Task: estimate the DFT (r2SCAN) result for a complex of substitutional nitrogen and substitutional antimony in Si (in the q = 0 charge state) (remark: such values missed their lab check; one k-point can split like atoms by about 0.3 eV; the frozen core may make Si's shifts 10 to 20% too large).
Answer: initial-state chemical shift of the Si 2p binding energy with respect to the defect-free host, averaged over 3 atoms located 2.4 Å from the center of the defect 0.86 eV, initial-state chemical shift of the Si 2p binding energy with respect to the defect-free host, averaged over 3 atoms located 3.5 Å from the center of the defect 0.05 eV, initial-state chemical shift of the Si 2p binding energy with respect to the defect-free host, averaged over 6 atoms located 3.7 Å from the center of the defect 0.16 eV and initial-state chemical shift of the Si 2p binding energy with respect to the defect-free host, averaged over 3 atoms located 4.5 Å from the center of the defect -0.14 eV

Task: estimate the optB88-vdW//rev-vdW-DF2 result for SiBr4 adsorbed on Si-terminated ZrSi2(021) (axes c < a < b) (remark: the same calculation in rev-vdW-DF2 missed its lab check).
Answer: ΔE_ads (negative for stable adsorption) -0.61 eV and reaction energy to form it from the gases HBr, SiH4 and H2 -3.70 eV

Q: What does hybrid DFT (HSE06) give for an interface-adjacent O vacancy for o-Hf0.5Zr0.5O2(100) on a-Al2O3 (a-Al2O3 side, 0.0 Å from interface 1, local coordination 2 Al + 1 Hf + 1 Zr) (remark: one site in one model; a lower structure may be missing; this method missed its lab check)?
A: The thermodynamic transition level (+2/+1) with respect to the valence band maximum of orthorhombic Hf0.5Zr0.5O2 is 4.23 eV, the transition level below conduction band of orthorhombic Hf0.5Zr0.5O2 (+2/+1) is 1.34 eV, the (+2/+1) charge transition level above the VBM of amorphous Al2O3 is 3.89 eV and the Ec − E(+2/+1), amorphous Al2O3 is 1.55 eV.

Task: estimate the transition-state theory on optB88-vdW//r²SCAN+rVV10 (no better than guessing on published processes) result for the initial uptake of MoCl5 after the inhibitor ethanol (100 Pa; a full layer wherever it stays) on bare Mo(110) versus methylated amorphous SiO2 (a model of SiOCH), with 2.8 Si-CH3 and 1.4 OH per nm² (precursor at 10 Pa) (remark: r2SCAN+rVV10 missed its lab check on sticking probabilities; first steps on ideal surfaces, not a film's selectivity; one patch of a glass that a learned potential made; the slab may have a lower form; this approach missed its lab check on selectivity; uptake on Mo(110) is rough; uptake on SiOCH is rough).
Answer: log10(R_Mo(110)/R_SiOCH) for uptake at 250 °C 2.3, log10(R_Mo(110)/R_SiOCH) for uptake at 400 °C 2.9 and log10(R_Mo(110)/R_SiOCH) for uptake at 550 °C 3.2

Q: What does BEEF-vdW on rescaled rev-vdW-DF2 geometries give for a single Cl-for-Mo substitution 4.6 Å deep in the Mo/Si-terminated (110) slab of tetragonal MoSi2 (relaxed Cl position: off-site) (remark: the same calculation in rev-vdW-DF2 missed its lab check on pure metals)?
A: The E_f(Cl_Mo) vs. HCl(g) − 0.5 H2(g) and solid Mo is 7.26 eV.

Task: estimate the HSE06 on r²SCAN geometries result for an O atom (bonded to 3 Ga; 3.82 Å from the defect) at an O vacancy holding one H (charge -1; as H on metal; the missing O was bonded to 4 Ga; nearest metals Ga at 1.2 Å, Ga at 1.5 Å, Ga at 3.2 Å, Ga at 3.4 Å and Ga at 3.4 Å) in amorphous Ga2O3 (remark: such values missed their lab check; a learned potential made the glass; metals trap two of the electrons, and in HSE06 such forms are almost never as stable as charge +1).
Answer: ¹⁷O QCC (C_Q) 5.91 MHz

Q: What does PBEsol on HSE06 geometries give for a complex of a phosphorus dopant on a carbon site and a vacant carbon site in 4H-SiC [P63mc] (4H polytype, charge 0, spin 1/2, on the hexagonal site of C and the quasi-cubic site of C, about Cs symmetry, nucleus: Si with 2 C at 1.95 Å, 1 P at 2.26 Å and 1 Si at 2.37 Å, 2.83 Å from the atom with the most spin) (remark: this charge is never the stable one)?
A: The local spin population from Voronoi analysis is 0.109 electrons.

Task: estimate the hybrid DFT (HSE06) result for a complex of a carbon dopant on an oxygen site and the hydrogen interstitial in ordered Hf0.5Zr0.5O2 [Pc] (ordered alloy, lowest-energy configuration for each charge state) (remark: its two charges lie on unlike sites or axes; not checked against measurements).
Answer: (-/3-) charge transition level above the VBM 4.84 eV, pressure coefficient of the (-1/-3) transition level relative to the valence band maximum 14 meV/GPa and pressure coefficient of the depth of the (-1/-3) charge transition level below the conduction band edge -3 meV/GPa

Task: estimate the r²SCAN+rVV10 on rescaled rev-vdW-DF2 geometries result for an interstitial hydrogen impurity just beneath the (110) face of molybdenum (most stable subsurface site at depths of 2.15 to 4.3 Å, 1.8 H per nm²) (remark: the same calculation in rev-vdW-DF2 missed its lab check on pure metals).
Answer: absorption energy of H relative to ½ H2(g) (negative = exothermic) 0.58 eV and energy relative to adsorbed H 1.39 eV

Task: estimate the DFT (r2SCAN) result for As on Si's site next to F on O's site in alpha-quartz SiO2 [P3221] (charge 0, C1 symmetry, local vibrational mode: the only one, mainly a stretch of Si-F, in a phonon gap).
Answer: fractional contribution of the defect's fluorine atom to the kinetic energy of the mode 0.43, kinetic energy fraction of the mode localized on a Si neighbor at 1.57 Å from the defect F 0.39 and tilt of the defect F atom's oscillation direction away from the c-axis 46 deg

Q: What does hybrid DFT (HSE06) give for wurtzite AlN with Zn on 16.7% of the cation sites and Ge on 16.7% of the cation sites (stress-free, one quasi-random Al32Zn8Ge8N48 cell, single domain) (remark: the same calculation in r2SCAN+rVV10 missed its lab check)?
A: The piezoelectric strain coefficient d33 is 4.0 pm/V, the piezoelectric strain coefficient d31 is -1.8 pm/V, the piezoelectric strain coefficient d15 is -3.0 pm/V and the substrate-clamped piezoelectric response d33,f along c is 2.98 pm/V.

Q: What does CCSD(T)//ωB97X-D3(BJ) give for the gas-phase dissociative electron attachment e⁻ + SiH2(NHMe2) → SiH(NHMe2) + H⁻ (remark: not checked against measurements)?
A: The thermochemical reaction threshold ΔE(0 K) is 2.62 eV.

Task: estimate the harmonic transition-state theory on r²SCAN+rVV10//rev-vdW-DF2 result for the reaction CH3NCH2* → CH3NCH* + H* on Si-terminated Mo3Si(110) (remark: the same calculation in rev-vdW-DF2 missed its lab check on barriers).
Answer: log10 k_fwd (s⁻¹) at 200 °C 6.3, log10 k_fwd (s⁻¹) at 300 °C 7.6, log10 k_fwd (s⁻¹) at 400 °C 8.5, log10 of the reverse rate constant in s⁻¹ at 300 °C, per site at unit coverages 9.6 and log10 of the probability of reaction per surface impingement from the gas at 300 °C 0.0

Q: What does optB88-vdW//r²SCAN+rVV10 give for the reaction HfCl4 → HfCl3* + Cl* at a full inhibitor layer of ethanethiol (bound by EtSH → C2H5S* + ½ H2; 6.1 per nm²) on bare Cu(111) (1.48 nm² cell) (remark: not checked against measurements; from a constrained structure, not a true saddle; includes a rearrangement of the surface; the inhibitors move aside, over an unknown barrier)?
A: The energy of the transition state with respect to the separated reactants is 0.40 eV, the barrier height measured from the adsorbed state is 0.82 eV and the shift of the transition-state energy by the inhibitor, inhibited less uninhibited surface, each at its best site is 1.10 eV.

Q: What does DFT (r2SCAN) give for an N vacancy near the interface of Si3N4 on Si(001) (0.1 Å into the Si from interface 1, at a site bonded to 3 Si) (remark: one site in one model; shallow levels aren't counted)?
A: The ground-state charge state in the p-type limit (EF at the Si VBM) is 1 e and the charge state of lowest formation energy at the Si conduction band minimum is -1 e.

Task: estimate the DFT-PBEsol result for an isolated Cu adatom on Ru(0001) whose top layer contains Cr at a fraction of 1/4 (remark: not checked against measurements; the added element's arrangement is assumed).
Answer: adatom migration barrier for hopping in the most favourable direction 0.151 eV